Simulation summary

Calculations on the reaction Ti(N(CH3)2)2Cl2* → Ti(N(CH3)2)Cl2* + N(CH3)2* on Si-terminated C54-TiSi2(111) precovered with 13.9 H per nm² (periodic surface cell of 1.36 square nanometres) with harmonic transition-state theory on r2SCAN+rVV10//rev-vdW-DF2 (remark: the same calculation in rev-vdW-DF2 missed its lab check on clean surfaces' barriers; the surface itself rearranges; the layer rearranges into a higher form than its reference, and a lower one may exist; may include a further rebuilding of the surface; getting through the layer probably has a higher barrier; may be too fast, as any rise to the separated fragments isn't counted) yield a log10(k$_{1}$/s⁻¹), forward step, T = 200 °C of 6.7, a log10(k$_{1}$/s⁻¹), forward step, T = 300 °C of 7.0, a log10(k$_{1}$/s⁻¹), forward step, T = 400 °C of 7.3 and a common logarithm of the reaction probability per surface collision from the gas phase at 300 °C, layer blocking not included of -5.3.